compound, symmetry, case, method, remark, result
monoclinic Mo2As2P, "Cm, #8", -, HISS, -, density of states within about 0.4 eV of the Fermi energy 0.221 states/eV per atom; mixing energy relative to Mo2P3 and Mo2As3 in the C2/m structure 7.020 meV/atom
cubic CrRh3, "Pm-3m, #221", -, DFT-PBEsol, -, V/N 13.1 Å^3/atom
B2 cobalt aluminide, "Pm-3m, #221", "Ni_Co center, 1 in 16", AM05, doubtful: it includes the strain energy of another functional's geometry, substitution energy 0.07 eV
monoclinic In5GaP4Sb2, "Pm, #6", "Sn_In center (site 1 of 5), 1 in 10", DFT (LDA), -, computed E_gap (HOMO-LUMO) 0.000 eV
tetragonal Ca3YPt4, "I4/mmm, #139", "v_Ca^{0} center (8-fold site), 32-atom cell", BEEF-vdW, -, density of states within about 0.4 eV of the Fermi energy 0.292 states/eV per atom
rhombohedral Hg3ZnTe4, "R3m, #160", "vanadium substituting for zinc, 1 in 4", DFT-r2SCAN, -, substitution energy 0.69 eV
trigonal barium zinc oxysulfide(11-20) surface, "P3m1, #156", 8.0 Å film, DFT (LDA), -, electron affinity χ 2.34 eV
rhombohedral SnGe3Si6, "R3m, #160", "P_Si center (site 6 of 6), 1 in 42", BEEF-vdW, doubtful: it includes the strain energy of another functional's geometry, substitution energy 0.58 eV
monoclinic BeAs2, "C2/c, #15", "P_As center (site 2 of 5), 1 in 16", LAK, doubtful: it includes the strain energy of another functional's geometry, substitution energy -0.11 eV
tetragonal Ge2Si3, "I-4m2, #119", "Si_i^{0} center, 30-atom cell, Ge-rich", PET-MAD-S 1.6 (machine-learned potential), -, energy of formation 4.28 eV
polar orthorhombic zirconia, -, "vanadium substituting for zirconium, 1 in 16", TASK, -, M_tot per cell 1 μB; maximum local spin moment 1.121 μB
half-Heusler HoNiBi(110) surface, -, 4.5 Å film, DFT-PBEsol, -, WF 3.45 eV
tetragonal CoPtCu, "P4mm, #99", -, DFT-PBEsol, -, computed band gap 0.00 eV
orthorhombic Pt3B, "P2221, #17", "Al_B center, 1 in 8", DFT-r2SCAN, -, lattice parameter a 3.853 Å; cell parameter along the b axis 7.321 Å; cell parameter along the c axis 4.006 Å; average distance from the dopant site to its 6 nearest neighbors 2.401 Å; relative variation of the volume per atom 2.461 %
hexagonal Y2RuFe3(10-10) surface, "P63/mmc, #194", 8.7 Å film, DFT-PBEsol, -, mean nearest-neighbour (NN) spacing 2.565 Å; height difference between the highest and lowest nuclei in the film 7.594 Å; minimum interatomic distance 2.296 Å
fluorite-type cobalt disilicide, "Fm-3m, #225", "In_Co center, 1 in 16", DFT-r2SCAN, -, lattice parameter a 5.371 Å; average distance from the dopant site to its 8 nearest neighbors 2.625 Å; relative variation of the volume per atom 3.176 %
tetragonal Y3ScAg2(101) surface, "P4/mmm, #123", 6.8 Å film, mBEEF, -, density of states within about 0.2 eV of the Fermi energy 1.212 states/eV per atom
tetragonal ZrRuCo2B, "P4/mmm, #123", "Ru_Co^{0} center, 30-atom cell", BEEF-vdW, -, density of states within about 0.4 eV of the Fermi energy 0.490 states/eV per atom; spin polarization near the Fermi level -26.28 %; M_tot per cell 6.097 μB; maximum local spin moment 0.642 μB
rhombohedral Mg5Ni3O8, "R-3m, #166", "v_O^{0} center (next to 4 Mg and 2 Ni), 32-atom cell, from the pure elements", DFT-r2SCAN, -, energy of formation 6.23 eV
tetragonal Zr4NiGe, "I422, #97", "Sb_Ge center, 1 in 4", DFT-r2SCAN, -, substitution energy 0.33 eV
tetragonal LaZrSi, "P4/nmm, #129", "Ta_Zr center, 1 in 8", LAK, doubtful: it includes the strain energy of another functional's geometry, substitution energy 0.41 eV
tetragonal Ag2CuTaTe4, "P-42m, #111", "Zn_Cu center, 1 in 4", MACE-MPA-0 (machine-learned potential), -, substitution energy -0.20 eV
PuBr3, Cmcm, "sheet, 1 layer", optPBE-vdW, -, magnetization M 1.25 μ_B/atom
NbPd, C2/m, -, r²SCAN+SOC, -, E_form -0.24 eV atom⁻¹